Simulation summary

According to r²SCAN, a carbon-on-oxygen substitution (C$_\text{O}$) (site 1 of 2) in trirutile zinc tantalate (1 in 24) (remark: doubtful: two programs disagree under PBEsol) has a largest spin moment on one atom of 1.020 μB.

At the HSE level, an iridium-on-aluminum substitution (Ir$_\text{Al}$) in wurtzite aluminum nitride (1 in 24) (remark: doubtful: differences from other cells or methods may come from unequal k-meshes, smearings or other settings) shows a largest spin moment on one atom of 0.960 μB.

According to PBEsol+U, NiBiF5 (space group C2/c) (remark: not the ground state) has a largest spin moment on one atom of 1.767 μB.

At the optB88-vdW level, trigonal Cl$_{6}$CsInMn (space group P312, #149) shows a largest spin moment on one atom of 4.606 μB.

When MnAl (τ, P4/mmm) is measured, the ordered moment is 1.94 μB (for Mn). At the r²SCAN level, MnAl (space group Pm-3m) shows a largest spin moment on one atom of 3.377 μB.

At the r²SCAN level, KSmF4 (space group Pnma) shows a largest spin moment on one atom of 4.803 μB.

At the HSE level, trigonal Cl$_{6}$MnTlV (space group P312, #149) shows a largest spin moment on one atom of 4.563 μB.

At the PBEsol+U level, cubic Np$_{4}$O$_{3}$S (space group Pm-3m, #221) shows a largest spin moment on one atom of 3.403 μB.

According to GGA-PBEsol, a neutral cesium vacancy defect (Vac$_\text{Cs}$) in triclinic CsH$_{2}$N (space group P1, #1) (52-atom cell) (remark: doubtful: the result may have an error that comes from the set-up or the analysis) has a largest spin moment on one atom of 0.048 μB.

At the GGA-PBEsol level, the monoclinic Ge$_{3}$Ni$_{2}$O$_{8}$(110) surface (space group C2/m, #12) (4.9 Å film) shows a largest spin moment on one atom of 1.474 μB.

At the GGA-PBEsol level, a rhodium-on-cobalt substitution (Rh$_\text{Co}$) in tetragonal CoRuY$_{2}$ (space group P4/mmm, #123) (1 in 8) (remark: doubtful: two programs disagree under PBEsol) shows a largest spin moment on one atom of 0.347 μB.

According to HSE, RbAmCO5 (space group P63/mmc) has a largest spin moment on one atom of 3.347 μB.